At the PET-OMat-S (machine-learned potential) level, NiPt4Al5 (P3m1) shows an elastic constant C44 of 16.79 GPa, a Poisson's ratio (Hill average) of 0.397, a longitudinal speed of sound in a polycrystal of 4.032 km/s, a transverse speed of sound in a polycrystal of 1.666 km/s and an elastic Debye temperature of 227.6 K.

At the MACE-MPA-0 (machine-learned potential) level, Pb₂Mn (I4/mcm) (remark: not the ground state) shows an elastic constant C44 of 14.86 GPa, a highest zone-centre vibration of the computed cell of 110.8 cm⁻¹, a Poisson's ratio (Hill average) of 0.341, a longitudinal speed of sound in a polycrystal of 2.485 km/s, a transverse speed of sound in a polycrystal of 1.222 km/s and an elastic Debye temperature of 140.6 K.

At the SevenNet-0 (machine-learned potential) level, BaIn2SnO6 (R-3) shows an elastic constant C44 of 19.27 GPa, a Poisson's ratio (Hill average) of 0.308, a longitudinal speed of sound in a polycrystal of 4.742 km/s, a transverse speed of sound in a polycrystal of 2.498 km/s and an elastic Debye temperature of 320.8 K.

According to PET-OMat-S (machine-learned potential), CuCo₃Ti₂ (R3̄m) has an elastic constant C44 of 68.87 GPa, a Poisson's ratio (Hill average) of 0.307, a longitudinal speed of sound in a polycrystal of 6.069 km/s, a transverse speed of sound in a polycrystal of 3.200 km/s and an elastic Debye temperature of 458.1 K.

According to PET-OMAD-S (machine-learned potential), Sc₃S₂ (R3̄m) has an elastic constant C44 of 50.31 GPa, a Poisson's ratio (Hill average) of 0.277, a longitudinal speed of sound in a polycrystal of 6.354 km/s, a transverse speed of sound in a polycrystal of 3.532 km/s and an elastic Debye temperature of 440.2 K.

At the SevenNet-l3i5 (machine-learned potential) level, Sn₃Co₁₂Cr (P4/mmm) shows an elastic constant C44 of 78.29 GPa, a Poisson's ratio (Hill average) of 0.342, a longitudinal speed of sound in a polycrystal of 4.989 km/s, a transverse speed of sound in a polycrystal of 2.448 km/s and an elastic Debye temperature of 351.5 K.

According to PET-MAD-S 1.6 (machine-learned potential), CaAgSn2 (P4/nmm) (on the lattice of CaAgBi2) has an elastic constant C44 of 7.82 GPa, a Poisson's ratio (Hill average) of 0.345, a longitudinal speed of sound in a polycrystal of 2.744 km/s, a transverse speed of sound in a polycrystal of 1.336 km/s and an elastic Debye temperature of 148.8 K.

At the PET-OMat-S (machine-learned potential) level, VGaTi₃Se₈ (R3m) shows an elastic constant C44 of 26.94 GPa, a Poisson's ratio (Hill average) of 0.248, a longitudinal speed of sound in a polycrystal of 4.125 km/s, a transverse speed of sound in a polycrystal of 2.388 km/s and an elastic Debye temperature of 280.7 K.

According to PET-OMat-S (machine-learned potential), ordered Hf₀.₂₅Zr₀.₂₅Ti₀.₅N (R3m) has an elastic constant C44 of 167.1 GPa, a Poisson's ratio (Hill average) of 0.258, a longitudinal speed of sound in a polycrystal of 7.429 km/s, a transverse speed of sound in a polycrystal of 4.243 km/s and an elastic Debye temperature of 635.5 K.

At the PET-MAD-S 1.6 (machine-learned potential) level, Pd3Si4 (R-3m) shows an elastic constant C44 of 62.89 GPa, a Poisson's ratio (Hill average) of 0.346, a longitudinal speed of sound in a polycrystal of 5.678 km/s, a transverse speed of sound in a polycrystal of 2.754 km/s and an elastic Debye temperature of 367.7 K.

At the CHGNet 0.3.0 (machine-learned potential) level, BaFeRhO6 (P312) (at 1.5 GPa) shows an elastic constant C44 of 29.68 GPa, a Poisson's ratio (Hill average) of 0.351, a longitudinal speed of sound in a polycrystal of 4.664 km/s, a transverse speed of sound in a polycrystal of 2.232 km/s and an elastic Debye temperature of 306.0 K.

At the MACE-MPA-0 (machine-learned potential) level, ZnRu₃Ta₈ (P4/mmm) shows an elastic constant C44 of 87.90 GPa and a Poisson's ratio (Hill average) of 0.380.